1. the aqueous cleavage of the Ge-Ge bond of GeH-Ge at a corner of a ten-atom cage cut from germanium and capped with H, as on a (111) face (a cluster model of germanium) by HF2⁻, 3 further explicit waters, etchant at 1 mol/L, direct path with no adduct: ωB97M-V/C-PCM//B3LYP-D4 (remark: this method missed its lab check) relative Gibbs energy of the pre-reactive complex (25 °C, separated reactants as zero) 40.1 kJ/mol, G(intermediate) − G(separated reactants) at 25 °C (bond broken, new group on the center) 140.7 kJ/mol, G(TS2) − G(separated reactants) for H transfer at 25 °C 145.2 kJ/mol, free energy of the product complex with respect to the isolated reactants at 25 °C 61.0 kJ/mol